Simulation summary

one Cd atom on substrate-free monolayer 1H-MoTe$_2$ with one vacant Mo site | RPBE on r2SCAN+rVV10 geometries (remark: the same calculation in r2SCAN+rVV10 missed its lab check) | depth of the deepest binding site below the free-atom energy (positive if bound) 0.47 eV | saddle-point energy for permeation relative to the free atom 0.52 eV | ΔE$_{min}$ (ref. adatom on pristine sheet) -0.61 eV | saddle-point energy for permeation through the sheet, relative to an adatom on the pristine sheet 0.37 eV